Computed values

Compound  Symmetry  Method  Result
CoNiGeSi  No. 26  LDA  volume 12.0 Å³ per atom
Ni2GeSi  Pmm2  MACE-MPA-0 (machine-learned potential)  energy of formation -0.30 eV per atom